First-principles data

a free-standing (011) film of 8 cation layers cut from antipolar orthorhombic (Pbca) Hf0.5Zr0.5O2, indexed on a 10.0 × 5.2 × 5.1 Å cell, Hf and Zr in alternate planes, bare by r2SCAN+rVV10 (remark: not checked against measurements) → mean cation q_Bader (cation layer 1 from the higher-E_vac face) 2.58 e, mean cation q_Bader (cation layer 2 from the higher-E_vac face) 2.64 e, mean cation q_Bader (cation layer 3 from the higher-E_vac face) 2.67 e, mean cation q_Bader (cation layer 4 from the higher-E_vac face) 2.67 e, mean cation q_Bader (cation layer 5 from the higher-E_vac face) 2.67 e, mean cation q_Bader (cation layer 6 from the higher-E_vac face) 2.67 e
freestanding HfO2 membrane with (101) faces and 8 cation layers, derived from the polar oIII polymorph (Pca2_1), polar axis ∥ c, biaxial strain ε = -3%, 1 × (OH⁻ on the +P face, H⁺ on the −P face) added per 34 Å² surface cell by r2SCAN+rVV10 (remark: not checked against measurements) → layer-averaged cation Bader charge (cation layer 1, numbered from the positive face of the polarisation) 2.59 e, layer-averaged cation Bader charge (cation layer 2, numbered from the positive face of the polarisation) 2.63 e, layer-averaged cation Bader charge (cation layer 3, numbered from the positive face of the polarisation) 2.65 e, layer-averaged cation Bader charge (cation layer 4, numbered from the positive face of the polarisation) 2.65 e, layer-averaged cation Bader charge (cation layer 5, numbered from the positive face of the polarisation) 2.65 e, layer-averaged cation Bader charge (cation layer 6, numbered from the positive face of the polarisation) 2.65 e
freestanding ZrO2 membrane with (110) faces and 8 cation layers, derived from the polar oIII polymorph (Pca2_1), c is the polar axis, 3 O exchanged for 2 N, 1× per 37 Å² on each surface by r2SCAN+rVV10 (remark: not checked against measurements) → average net cation charge from Bader analysis in cation layer 1 from the surface, mean of both surfaces 2.47 e, average net cation charge from Bader analysis in cation layer 2 from the surface, mean of both surfaces 2.57 e, average net cation charge from Bader analysis in cation layer 3 from the surface, mean of both surfaces 2.67 e, average net cation charge from Bader analysis in cation layer 4 from the surface, mean of both surfaces 2.68 e